Computed values

| Formula | Symmetry | Case | Theory | Remark | Substitution energy [eV] |
|---|---|---|---|---|---|
| HfNbN2 | #187 | P replacing N (P_N) (next to 3 Hf and 3 Nb), substitution level 1/24 | optB86b-vdW | doubtful: it includes the strain energy of another functional's geometry | 3.71 |
| Hf10VSnSb4 | C2 | Ta substituting for Hf (6-fold site), 1 in 20 | PBEsol | - | 0.46 |
| Hf2ZrTaS8 | #10 | Nb replacing Hf (Nb_Hf) (site 1 of 2), substitution level 1/4 | r2SCAN+D3(BJ) | - | 2.21 |
| Ta3Mn | #123 | Hf replacing Ta (Hf_Ta) (13-fold site), substitution level 1/24 | PBEsol | - | 0.25 |
| Heusler TiCo2Ga | - | Sc replacing Ti (Sc_Ti), substitution level 1/8 | MACE-MPA-0 (machine-learned potential) | - | 0.23 |
| Mg2PbMnO6 | #146 | In replacing Mg (In_Mg) (site 1 of 2), substitution level 1/8 | MS-PBEl | doubtful: it includes the strain energy of another functional's geometry | 2.78 |
| FeNiGa2 | P4/mmm | Ru substituting for Fe, 1 in 8 | rMS-RPBEl | doubtful: it includes the strain energy of another functional's geometry | -0.34 |
| Ca4Bi2Sb | #122 | In replacing Bi (In_Bi), substitution level 1/8 | rMS-RPBEl | doubtful: it includes the strain energy of another functional's geometry | 0.58 |
| Ti3C2Si | P63/mmc | Ge substituting for C, 1 in 16 | TM | doubtful: it includes the strain energy of another functional's geometry | 3.93 |
| stannite-type Cu2ZnSiTe4 | - | Sn replacing Si (Sn_Si), substitution level 1/4 | r²SCAN | - | -0.24 |
| Y5Ir3 | P63/mcm | Au substituting for Ir, 1 in 12 | MACE-MPA-0 (machine-learned potential) | - | 0.16 |
| Mg9InGa2 | P4/mmm | Ge substituting for Ga, 1 in 8 | r2SCAN+D3(BJ)-ATM | - | 0.00 |
| CV2 | #164 | Ir replacing vanadium (Ir_V), substitution level 1/18 | r²SCAN | - | 0.94 |
| HfTiAsP | #164 | Ge replacing As (Ge_As), substitution level 1/8 | mBEEF | doubtful: it includes the strain energy of another functional's geometry | 1.11 |
| MnCo2Ge | #225 | Mg replacing Mn (Mg_Mn), substitution level 1/8 | PBEsol | - | 0.35 |
| rhombohedral Al4C3 | #166 | Ge replacing C (Ge_C) (5-fold site), substitution level 1/27 | HSE06 | - | 4.51 |
| CoAg2Al2 | #107 | Ga replacing Al (Ga_Al) (12-fold site), substitution level 1/10 | PBEsol | - | 0.26 |
| Cd3ZnS4 | #160 | Li replacing Zn (Li_Zn), substitution level 1/4 | r²SCAN | - | 0.48 |
| K6CuSi2O8 | #2 | F replacing O (F_O) (site 4 of 4), substitution level 1/16 | SevenNet-0+D3(BJ) (machine-learned potential) | - | -0.94 |
| GeSi4 | #141 | P replacing Ge (P_Ge), substitution level 1/10 | SevenNet-l3i5 (machine-learned potential) | - | 0.20 |
| scheelite-type CaMoO4 | #88 | Sn replacing Ca (Sn_Ca), substitution level 1/4 | r²SCAN | - | 5.54 |
| BaCrS2 | #129 | Cu replacing Cr (Cu_Cr), substitution level 1/8 | MACE-MPA-0 (machine-learned potential) | - | -0.11 |
| A15 Nb3Te | - | Br replacing Te (Br_Te), substitution level 1/16 | r2SCAN+SOC | doubtful: it includes the strain energy of another functional's geometry | 2.52 |
| monoclinic WO3 | #14 | Zr replacing W (Zr_W) (site 2 of 2), substitution level 1/8 | PBEsol | doubtful | 0.91 |
| BaIrGa6 | #123 | K replacing Ba (K_Ba), substitution level 1/4 | r2SCAN+SOC | - | 1.70 |
| Ca3TeO6 | #14 | As replacing O (As_O) (site 2 of 3), substitution level 1/24 | MACE-MPA-0 (machine-learned potential) | - | 6.30 |
| SrAuF4 | #140 | O replacing F (O_F), substitution level 1/16 | r²SCAN | - | 2.04 |
| delta′-NbN | #194 | H replacing N (H_N), substitution level 1/18 | r2SCAN+D3(BJ)+SOC | - | 3.35 |
| Sr2As | I4/mmm | Ge substituting for As, 1 in 10 | MS1 | doubtful: it includes the strain energy of another functional's geometry | 1.30 |
| AgCu2Cl4 | #111 | Hg replacing Cu (Hg_Cu), substitution level 1/8 | PET-OMat-S (machine-learned potential) | - | -0.03 |
| MgZr3N | Cmcm | Ta substituting for Zr (15-fold site), 1 in 18 | r²SCAN | - | 0.89 |
| La5Pt2Sn | #69 | Y replacing La (Y_La) (3-fold site), substitution level 1/20 | rev-vdW-DF2 | doubtful: it includes the strain energy of another functional's geometry | -0.08 |